PBEsol predicts that BaAgIn6 [P4/mmm] (remark: doubtful) has a N(E) within ~0.2 eV of EF of 0.285 states/eV per atom.
HSEsol predicts that InScCu2O2Te2 [P4mm] (pressurized to 15 GPa) has a lowest Γ-point phonon frequency excluding acoustic modes (imaginary reported as negative) of 84.08 cm⁻¹.
HSEsol gives AgSeO3 [P21/m] (on the lattice of AgTeO3) a calculated direct gap Eg,dir of 2.339 eV.
HSE06 gives LiAgB2S4 [I-4] a maximum zone-centre vibrational frequency of the computational cell of 691.1 cm⁻¹, an enthalpy of mixing ΔH_mix from the I-42d end members LiBS2 and AgBS2 of 1.920 meV per atom and an orientationally averaged effective hole mass (harmonic average) of 1.022 m₀.
LDA gives Ag5Sn [C2] a calculated bandgap energy of 0.0 eV.
LDA gives ZnWO4 [I4_1/a] a calculated bandgap energy of 2.1 eV.
MACE-MPA-0 (machine-learned potential) predicts that Mg2In3GaO8 [R-3m] (-1.2% biaxial strain in the (11-20) plane) has a ΔE vs. the undeformed cell of 2.723 meV per atom and a mean in-plane normal stress in the tension-positive convention of -2.920 GPa.
mBJ predicts that Cu2InAlO4 [P2/m] (remark: doubtful) has an orientationally averaged effective hole mass (harmonic average) of 1.364 m₀.
optB88-vdW predicts that La2Au2S5O [P1] has an average electron effective mass of 0.67 m₀.
HSE06 predicts that Ti3TaIn2 [P4/mmm] (pressurized to 7.5 GPa) has a N(E) within ~0.2 eV of EF of 0.325 states/eV per atom.
PBEsol predicts that BaSrTiSeS3 [P2_1] has an average electron effective mass of 1.07 m₀.
HSE06 predicts that Ti3GaB [Cmcm] has an incompressibility of 140 GPa.
r²SCAN predicts that TaMo2 [P4/mmm] has a N(E) within ~0.4 eV of EF of 0.522 states/eV per atom.
PBEsol gives Mg2ZnHg3Se3Te3 [Cm] (remark: without LO-TO splitting) a highest-frequency Γ mode without LO–TO splitting of 238 cm⁻¹.
r²SCAN predicts that SrZnO2 [R-3m] ((10-10) plane strained biaxially by +1%) has a relative change in the (10-10) interplanar spacing of -1.062 %.
HISS gives Rb3Na2I5 [Immm] a calculated bandgap energy of 4.8 eV.